First-principles data

- cubic MgO (space group Fm-3m), Li atom occupying a Mg lattice site, charge 0, spin 1/2, about C4v symmetry, nucleus: Li with 6 O at 1.97 to 2.30 Å, part of the defect, 2.3 Å from the atom with the most spin: r2SCAN on HSE06 geometries (remark: HSE06, which gave the structure, may spread the hole too far) a_iso(⁷Li) -2.98 MHz, ⁷Li dipolar hyperfine coupling T (A∥ = a_iso + 2T) 1.06 MHz, nuclear quadrupole coupling constant of lithium-7 0.01 MHz, ∫(ρ↑ − ρ↓) dV over the atom's Voronoi cell -0.001 electrons
- near-interface oxygen vacancy in a-HfO2/a-SiO2, within non-crystalline SiO2, 0.8 Å from interface no. 1: HSE06 (remark: one site in one model; a metastable level; this method missed its lab check) (+1/0) charge transition level above the VBM of amorphous HfO2 1.45 eV